{"formula": "Nb", "sg": "Fddd", "xc": "GGA-PBEsol", "calculated energy band gap [eV]": 0.00, "experimental value": "Nb (Im-3m): band gap 0 eV (a metal, no gap)"}